Calculated properties

At the r2SCAN meta-GGA level, a S-on-N substitution (site 4 of 4) in monoclinic YSc₆N₇ (C2/m, No. 12) (7.14% S doping) shows a lattice constant a of 14.26 Å, a lattice constant b of 3.269 Å, a lattice constant c of 7.994 Å, a mean distance from the doped site to its 6 nearest neighbours of 2.460 Å and a change in volume per atom of 3.372 %.